DFT results

CoCl2, sheet, -0.75% uniaxial strain along a shortest lattice vector by HSE03 → computed bandgap 3.6 eV
SnSi7C8 (P3m1), +2.4% biaxial strain in the (0001) plane by PBE → computed bandgap 1.1 eV
SnGeTe2 (Cm), +2.4% shear strain between [001] and [010] by PW91 → computed bandgap 0.3 eV
AlB3P4 (Pmm2) by rev-vdW-DF2 → computed bandgap 0.8 eV
K2Se (P63/mmc), at 0.5 GPa by HSE06@PBE → computed bandgap 2.5 eV
PbSnPCl (R3m) by PBE → computed bandgap 0.0 eV
InAlMgO4 (R3m) by HSE06 → computed bandgap 4.3 eV
HfTiO4 (P4/mmm) by GW (G₀W₀@PBE) → computed bandgap 2.7 eV [measured: HfTiO4 (orthorhombic, Pbcn): optical gap = 3.42 eV (nanostructure, nanocrystalline sputtered film, allowed indirect transition, optical transmission)]
thortveitite-type Mg2As2O7 (C2/m) by HSE06@PBE → computed bandgap 5.3 eV
Mg2ZnO3 (Immm), +1% biaxial strain in the (010) plane by GLLB-SC → computed bandgap 4.8 eV
SrFe2P4O14 (P-1) by rSCAN (remark: not the ground state) → computed bandgap 1.5 eV
Ba2ScBiO6 (P4/mmm) by PBE → computed bandgap 0.0 eV
Sr2ScNbO6 (P4/mmm) by HSE06 → computed bandgap 2.0 eV
normal spinel MgIn2O4, at 10 GPa by LDA → computed bandgap 2.2 eV
Ag2BiSbS4 (C2/m) by PBEsol+D3 → computed bandgap 0.2 eV
CdTeMoO6, two-dimensional structure, -1.5% uniaxial strain in its plane, at right angles to a shortest lattice vector by PBE0@PBE → computed bandgap 5.4 eV
In3BP4 (P-43m), at 0.5 GPa by HSE06@PBE → computed bandgap 1.1 eV
YAlO3 (R-3c) by HSE06@PBE → computed bandgap 7.0 eV
Pb3BPO3 (P6_3/mmc) by r²SCAN+rVV10 → computed bandgap 0.0 eV
K5NaSe3 (P-62m), at 1.5 GPa by GLLB-SC → computed bandgap 4.1 eV
orthorhombic GeSe, -2.4% biaxial strain in the (100) plane by HSE06@PBE → computed bandgap 0.5 eV [measured: unstrained GeSe (orthorhombic distorted rocksalt, Pnma): band gap = 1.1 eV]
TaNb5N6 (Pmm2) by r2SCAN → computed bandgap 0.0 eV
MoSe2, two-dimensional structure, +1.5% biaxial strain in its plane by HSE06@PBE → computed bandgap 1.7 eV
ZnTa2O6 (C2/m) by GW (G₀W₀@PBEsol) → computed bandgap 5.7 eV [measured: ZnTa2O6 (Pbcn): band gap = 4.36 eV]
Ga4Al4N5P3 (Pm), -2.25% uniaxial strain along [001] by HSE06 (remark: doubtful: the step to a band edge, which was taken from another method's bands, may not hold here) → computed bandgap 0.0 eV
Mg3H4Se5 (P-3m1), at 4 GPa by r²SCAN+D3(BJ) → computed bandgap 2.8 eV
Mg3HgS2Se2 (Cm), on the lattice of Cd3HgS2Se2 by HSE06@PBE → computed bandgap 2.0 eV
NbFe3 (Fm-3m) by PBE → computed bandgap 0.0 eV
SrAl2ZrO6 (R32) by HSE06@PBE → computed bandgap 5.5 eV
KRbInCuCl6 (F-43m) by PBEsol+D3 → computed bandgap 0.0 eV
Ga4Sb3As (Cm), -1% biaxial strain in the (001) plane by TASK (remark: doubtful: the gap is so narrow that the bands may be crossed or inverted) → computed bandgap 0.1 eV [measured: unstrained GaAs0.25Sb0.75 (alloy, F-43m): band gap = 0.68 eV (polycrystal, 300 K, optical)]
orthorhombic perovskite BaTiO3 by HSE06 → computed bandgap 3.8 eV [measured: BaTiO3 (P4mm): band gap = 3.25 eV]